Compound	Symmetry	System	Method	Remark	Substitution energy [eV]
tetragonal La$_{2}$FeCoSi$_{2}$	P-4m2, tetragonal	germanium-on-silicon substitution (GeSi), 1 in 8	r²SCAN	-	0.3
orthorhombic Ga$_{2}$AlAs$_{3}$	Imm2, orthorhombic	germanium-on-arsenic substitution (GeAs) (next to 2 Al and 2 Ga), 1 in 15	MACE-MPA-0+D3(BJ) (machine-learned potential)	-	1.2
beta-trisilicon tetranitride	-	sulfur-on-nitrogen substitution (SN) (site 2 of 2), 1 in 16	SevenNet-l3i5 (machine-learned potential)	-	3.6
rhombohedral CdHgSTe	R3m, rhombohedral	copper-on-cadmium substitution (CuCd), 1 in 7	DFT-LDA	-	0.9
triclinic InGa$_{2}$Al$_{3}$N$_{6}$	P1, triclinic	silicon-on-gallium substitution (SiGa) (site 2 of 2), 1 in 4	PBE+D3(BJ)	doubtful: it includes the strain energy of another functional's geometry	-0.1
delta3-molybdenum mononitride	-	chlorine-on-nitrogen substitution (ClN) (site 2 of 2), 1 in 16	GGA-PBE	-	3.6
In2AlAsSb2	P3m1	Sn substituting for Al, 1 in 4	r²SCAN	-	0.7
orthorhombic KY$_{2}$CuS$_{4}$	Cmcm, orthorhombic	chlorine-on-sulfur substitution (ClS) (next to 4 Y), 1 in 16	GGA-PBEsol	-	0.3
cubic Li$_{3}$TlTe$_{3}$	Pm-3m, cubic	cadmium-on-thallium substitution (CdTl), 1 in 4	MACE-MPA-0 (machine-learned potential)	-	-0.3
trigonal PtSeTe	P3m1, trigonal	rhodium-on-platinum substitution (RhPt), 1 in 9	r2SCAN+D3(BJ)	-	-0.3
Pd2Si	Fm-3m	Au substituting for Pd, 1 in 16	AM05	doubtful: it includes the strain energy of another functional's geometry	1.2
trigonal In$_{3}$Ga$_{2}$AlN$_{6}$	P3m1, trigonal	zinc-on-indium substitution (ZnIn) (site 3 of 3), 1 in 9	DFT-LDA	doubtful: it includes the strain energy of another functional's geometry	0.8